First-principles data

[PET-OMAD-S (machine-learned potential)] zinc dichloride, two-dimensional crystal, +1.5% biaxial strain in its plane: minimum optical phonon frequency ω_min at the Γ point (imaginary modes negative) = 119.3 cm-1
[SevenNet-0 (machine-learned potential)] trigonal Cu4NiRu5 (space group P3m1): minimum optical phonon frequency ω_min at the Γ point (imaginary modes negative) = 25.23 cm-1
[DFT-r2SCAN] NiAgRu6 (space group P2/m): minimum optical phonon frequency ω_min at the Γ point (imaginary modes negative) = 72.44 cm-1
[DFT-PBEsol] NbVInC (space group P-3m1): minimum optical phonon frequency ω_min at the Γ point (imaginary modes negative) = 68.17 cm-1
[PET-OMat-S (machine-learned potential)] orthorhombic AlCo2Cu2Ir (space group Imm2): minimum optical phonon frequency ω_min at the Γ point (imaginary modes negative) = -117.2 cm-1
[rVV10] rhombohedral neptunyl(VI) fluoride (space group R-3m), +3% uniaxial strain along [11-20], other dimensions held: minimum optical phonon frequency ω_min at the Γ point (imaginary modes negative) = 91.97 cm-1
[MACE-MPA-0 (machine-learned potential)] monoclinic CuO7Sc4 (space group C2/m): minimum optical phonon frequency ω_min at the Γ point (imaginary modes negative) = 20.48 cm-1
[MACE-MPA-0 (machine-learned potential)] ZnSnBi2 (space group Fm-3m): minimum optical phonon frequency ω_min at the Γ point (imaginary modes negative) = 52.08 cm-1
[DFT-PBEsol] trigonal As6B3Ga2In (space group P3m1): minimum optical phonon frequency ω_min at the Γ point (imaginary modes negative) = 26.28 cm-1
[PET-OMat-S (machine-learned potential)] monoclinic Co4Ga2LaY2 (space group C2/m): minimum optical phonon frequency ω_min at the Γ point (imaginary modes negative) = 73.99 cm-1
[DFT-PBEsol] orthorhombic BeHgS5Zn3 (space group Imm2): minimum optical phonon frequency ω_min at the Γ point (imaginary modes negative) = 27.21 cm-1
[PET-OMat-S (machine-learned potential)] rhombohedral AgI5In4 (space group R-3m): minimum optical phonon frequency ω_min at the Γ point (imaginary modes negative) = 17.38 cm-1
[rVV10] triclinic C10Mn2O10Zn (space group P-1): minimum optical phonon frequency ω_min at the Γ point (imaginary modes negative) = 50.65 cm-1
[DFT-PBEsol] trigonal rubidium hexafluoroplatinate(IV) (space group P-3m1): minimum optical phonon frequency ω_min at the Γ point (imaginary modes negative) = 67.91 cm-1, average high-frequency dielectric constant = 2.469, n_∞ (orientational average) = 1.571, signed birefringence (n_ε − n_ω) = -0.042 [measured: refractive index = 1.508 (single crystal, least principal value)]
[Stillinger-Weber (force field)] rhombohedral HgSe2Te2Zn3 (space group R3m): minimum optical phonon frequency ω_min at the Γ point (imaginary modes negative) = 37.41 cm-1
[PET-OMat-S (machine-learned potential)] trigonal Mn2SrTe3 (space group P-3m1) (remark: not the ground state): minimum optical phonon frequency ω_min at the Γ point (imaginary modes negative) = 41.70 cm-1